DFT results

Compound & Space group & Functional & E$_{form}$ [eV per atom] \\
\hline
Sc6NiPt5 & Cmmm & DFT (r2SCAN) & -1.2 \\
La$_3$MgIn$_{12}$ intermetallic & P4/mmm, no. 123 & DFT (r2SCAN) & -0.5 \\